Simulation summary

Task: estimate the r2SCAN meta-GGA result for KCdRhF6 (space group Imma).
Answer: field gradient Vzz (K) -0.61 ×10²¹ V/m², field gradient's asymmetry (K) 0.84, quadrupole coupling size (K) 0.884 MHz, highest NQR line (K) 0.492 MHz, field gradient Vzz (Cd) 8.67 ×10²¹ V/m² and field gradient's asymmetry (Cd) 0.78

Task: estimate the r2SCAN meta-GGA result for YNi2As2 (space group I4/mmm).
Answer: field gradient Vzz (As) 14.9 ×10²¹ V/m², field gradient's asymmetry (As) 0.00, quadrupole coupling size (As) 112 MHz and highest NQR line (As) 55.9 MHz